First-principles data

DFT (PBE) predicts that Cs7Fe4Te8 (space group Cmm2) has a largest site-resolved magnetic moment of 3.00 Bohr magnetons, a μ0M of 0.01 T and an energy advantage of parallel spin alignment over the best alternative arrangement of -42 meV per magnetic atom.